Computed values

Task: estimate the HSE06 result for the pyrite-type RhO2(110) surface (film thickness 5.1 Å) (remark: doubtful: it includes the strain energy of another functional's geometry).
Answer: specific surface energy 1.67 J/m²

Q: What does r2SCAN give for the (110) surface of PdSeI2 (space group P-1) (10.7 Å film) (remark: doubtful: it includes the strain energy of another functional's geometry)?
A: The specific surface energy is 0.02 J/m².

Q: What does HSE06 give for the AuCuCs2Cl2Br4(100) surface (space group I4/mmm) (film thickness 7.5 Å)?
A: The specific surface energy is 0.08 J/m².

Q: What does HSE06 give for the (110) surface of cesium zinc bromide CsZnBr3 (space group C2/m) (film thickness 7.7 Å)?
A: The specific surface energy is 0.08 J/m².

Q: What does PET-OMat-S (machine-learned potential) give for the (100) surface of yttrium bismuth telluride Y3BiTe2 (space group C2/m) (film thickness 12.3 Å)?
A: The specific surface energy is 0.30 J/m².

Task: estimate the Stillinger-Weber (force field) result for the (010) surface of cadmium zinc sulfide Cd2ZnS3 (space group Pmn2_1) (film thickness 12.1 Å).
Answer: specific surface energy 0.95 J/m²

Q: What does vdW-DF-C09 give for the (10-10) surface of Y-Ir-Au-In compound Y3IrAu2In3 (space group P-62m) (film thickness 6.6 Å) (remark: doubtful: it includes the strain energy of another functional's geometry)?
A: The specific surface energy is 1.64 J/m².

Task: estimate the PBEsol result for the (010) surface of indium aluminum fluoride In2AlF6 (space group C2/m) (film thickness 10.8 Å).
Answer: specific surface energy 0.21 J/m²

Task: estimate the HISS result for the (100) surface of Pt2ZnGa2 (space group P4/mbm) (13.9 Å film) (remark: doubtful: it includes the strain energy of another functional's geometry).
Answer: specific surface energy 1.75 J/m²

Q: What does HSE06 give for the (11-20) surface of niobium tungsten aluminum nitride NbW2AlN4 (space group P3m1) (film thickness 7.5 Å) (remark: doubtful: it includes the strain energy of another functional's geometry)?
A: The specific surface energy is 1.30 J/m².

Q: What does PBEsol give for the Co2RuGeSi2(110) surface (space group P4mm) (film thickness 6.1 Å)?
A: The specific surface energy is 1.21 J/m².

Task: estimate the AM05 result for the (001) surface of La-Co compound La3Co (space group Pnma) (film thickness 9.7 Å) (remark: doubtful: it includes the strain energy of another functional's geometry).
Answer: specific surface energy 1.19 J/m²